Formula  Symmetry  Functional  Formation energy [eV/atom]
Sr2HfSnO6  P4/mmm, No. 123  PBEsol  -2.90